DFT results

| crystal | space group | functional | density of states within about 0.2 eV of the Fermi energy [states/eV per atom] | orientationally averaged unscreened plasma frequency [eV] | intraband plasma energy for polarisation parallel to the basal plane [eV] | ω_p ∥ c [eV] | ρ × λ (directional average) [10⁻¹⁶ Ω m²] | ρ_0λ within the basal plane [10⁻¹⁶ Ω m²] |
|---|---|---|---|---|---|---|---|---|
| BaSr₂SnC | #123 | r²SCAN | 0.971 | 3.739 | 1.959 | 5.854 | 19.60 | 42.42 |